clean (0001)-oriented surface of La2O3 in the hexagonal phase, reaction La* + NbCl5(g) → [1 Nb in La's place, with 2 Cl adsorbed]* + LaCl3(g) at a top La atom (originally bonded to 6 O), cell area 1.20 nm² by HSE06-D3(BJ)//r2SCAN+rVV10 (remark: not checked against measurements) => reaction energy of the conversion -3.54 eV
bare Ge(111), with adatoms and rest atoms (2×2), etch step XeF2(g) → 2 F (each on 1 Ge) + Xe (near the surface, with no covalent bond to it) (XeF2 breaking its Xe-F bond), in-plane cell area of 1.66 nm² by HSE06-D3(BJ)//r2SCAN+rVV10 (remark: its k-points omit Γ, so the gap may be too wide) => theoretical electronic gap of the starting thin slab model, counting surface states 0.86 eV, highest occupied level of the slab relative to the vacuum level before reaction -4.88 eV, vacuum-referenced lowest unoccupied eigenvalue of the slab prior to the step -4.01 eV, theoretical E_gap (thin slab, incl. surface states, products adsorbed) 0.68 eV
4H-SiC (P63mc), interstitial Ir, 4H polytype, charge +2, spin 1/2, about Cs symmetry, nucleus: C with 4 Si at 1.86 to 2.04 Å and 1 Ir at 2.22 Å, 2.22 Å from the atom with the most spin by hybrid DFT (HSE06) (remark: this charge is never the stable one; sensitive to the k-mesh) => ¹³C hyperfine A-tensor eigenvalue closest to zero 27.8 MHz, ¹³C hyperfine principal value A_2 (intermediate in magnitude) 28.3 MHz, principal ¹³C hyperfine coupling constant of largest magnitude 45.4 MHz, core-polarization correction to the ¹³C Fermi-contact hyperfine coupling -4.53 MHz
H2 + bare TiN(111) (Ti-terminated) system, coverage 1.08 per nm², reacted: split into 2 × H (on Ti), 1 H-H bond opened by rev-vdW-DF2 (remark: the same calculation in r2SCAN+rVV10 missed its lab check; other products may be lower) => reactive chemisorption energy, gas-phase reference (negative = exothermic) -2.68 eV
TaCl5 adsorbed on the clean Pt(111) surface, 0.94 intact molecules per nm² by r2SCAN+rVV10 => energy cost of deforming the surface to its adsorbed geometry 0.29 eV, energy cost of distorting the adsorbate from its free geometry to its adsorbed geometry 3.13 eV, adsorbate-surface interaction energy E_int at the adsorbed geometry -5.68 eV, nonlocal correlation contribution to the adsorption energy (dispersion) -0.97 eV, adsorption-induced change in zero-point energy 0.02 eV, highest adsorbate harmonic frequency 359 cm-1
N on Si's site near the interface of pseudomorphic Si0.75Ge0.25 on Si(001), distance into Si0.75Ge0.25 from interface 1: 0.3 Å, first coordination shell of 1 Ge and 3 Si by DFT (r2SCAN) (remark: one site in one model; the same calculation in HSE06 missed its lab check) => effective correlation energy U (negative for negative-U behavior), charge state 0 0.52 eV
crystalline GaP (F-43m) containing 6.25 Cd_Ga impurities per hundred Ga sites (1.5×10²¹ cm⁻³), periodic dopants in the neutral charge state, lattice vectors of the r2SCAN-relaxed undoped host, spin-orbit effects omitted by DFT (r2SCAN) (remark: not checked against measurements) => Fermi level position below the valence band maximum of the undoped host at the same hole concentration with a jellium background 0.333 eV
cleavage of the Si–O bond by HF in water for the Si(OH)2F-OSi(OH)3 cluster model of SiO2, 2 added explicit waters, c(etchant) = 1 mol/L, associative path instead of the lowest path located by LC-ωPBE-D3(BJ)/SMD//B3LYP-D4 (remark: this method missed its lab check) => ΔG‡(25 °C, largest rise from reactants or any earlier minimum) 46.3 kJ/mol
hydroxylated α-Al2O3(0001), with 15.3 bridging OH per nm², band of the symmetric C-H stretch of CH3 bonded to Si (3 modes per cell) at the reacting site before the step O-SiMe3* + ZnEt2 → O-ZnEt* + SiMe3Et (earlier: SiMe3(NMe2) binds at O-H and loses NMe2 as HNMe2), 1.4 nm² cell by rev-vdW-DF2 => mean bond distance of the stretching bonds 1.104 Å
complex of one nitrogen vacancy and 2 hydrogen atoms near the interface of Al2O3 on Al0.25Ga0.75N(0001), 1.5 Å deep in Al0.25Ga0.75N, interface 1, Ga-face (0001) Al0.25Ga0.75N/Al2O3 by hybrid DFT (HSE06) (remark: one site in one model; the defect moves or rebonds away from this site; not checked against measurements) => E_b relative to 2 free H atoms (positive if bound), at fixed charge q = +1 3.46 eV, energy to remove 2 H atoms to the free-atom limit, Fermi level at the bottom of the Al0.25Ga0.75N conduction band 4.85 eV
nitrogen atom bound to the bare nickel(100) surface, coverage of 1.04 × 10¹⁴ cm⁻² by rev-vdW-DF2 (remark: the same calculation in r2SCAN+rVV10 missed its lab check) => E_ads (negative for stable adsorption) -6.32 eV, adsorption energy referenced to half a gas-phase N2 molecule -1.16 eV
Zn at an Ta site in a-Ta40W35Si25, mean across local environments, one per site by DFT (r2SCAN) (remark: not checked against measurements; a learned potential made the glass; only 1 site gave a value; sites were chosen for an easy hop of the host's atom) => impurity–vacancy binding energy with a neighboring V_Ta (positive values mean attraction) 0.14 eV, activation barrier for a jump into an adjacent vacant Ta site 0.12 eV, ΔQ relative to Ta self-diffusion (ΔE_m − E_b, vacancy mechanism, E_b > 0 for attraction) -0.49 eV
cuprite red copper oxide, nickel at an interstitial site (Ni(i)), at the energy minimum of the migration path by hybrid DFT (HSE06) (remark: a rival form or path lies close; the supercell may bias an open shell's anisotropy; not checked against measurements) => minimum principal component of the elastic dipole tensor, charge state +1, Fermi level at the valence band maximum (positive for expansion) 7.8 eV, median eigenvalue of P_ij for q = +1 and E_F = E_v (positive = lattice expansion) 8.1 eV, P_1 in the +1 charge state for E_F = E_v (elastic dipole principal values ordered P_1 ≥ P_2 ≥ P_3, positive for dilatation of the crystal) 8.3 eV
sodium and gallium co-doped ZnO, rocksalt phase, at 4.17% and 4.17% of the cation sites, respectively, no applied stress, one SQS realization with cell contents Zn44Na2Ga2O48 by DFT (r2SCAN) (remark: not checked against measurements) => lattice parameter a 4.273 Å
Co(tmeda)Cl2 adsorbed on Co/Si-terminated CoSi(100) precovered with 20.5 Co per nm², 1.56 nm² cell, tmeda: tetramethylethylenediamine by RPBE//rev-vdW-DF2 (remark: the same calculation in rev-vdW-DF2 missed its lab check on clean surfaces; may include the slab's own magnetism; an adsorbed state may be short-lived; it may split as it lands; the clean surface was searched harder than the layer; it binds differently on the clean surface) => E_ads − E_ads(clean surface), positive if weaker 0.05 eV
Mn-substituted β-Ga2O3 (C2/m, Mn on Ga sites, Mn/(Mn+Ga) = 8.33 at.%, 3.2×10²¹ cm⁻³), periodically repeated neutral dopants, site with 6 O neighbors and point symmetry m, r2SCAN lattice constants of the pristine host, no SOC by TASK on r2SCAN geometries (remark: not checked against measurements; another form is close in energy, and other methods may prefer it) => theoretical average energy above E_V of the second-lowest majority-spin defect band in the gap 2.45 eV, theoretical bottom of the second-lowest majority-spin impurity band in the gap above the valence band edge 2.26 eV, theoretical top edge of the second-lowest spin-majority impurity band in the band gap relative to the valence band maximum 2.55 eV, filling of the second-lowest majority-spin impurity band in the gap 0.0 %, Mn weight of the second-lowest majority-spin in-gap impurity band 61 %, fraction of the second-lowest majority-spin in-gap impurity band localized on the neighbors of Mn 31 %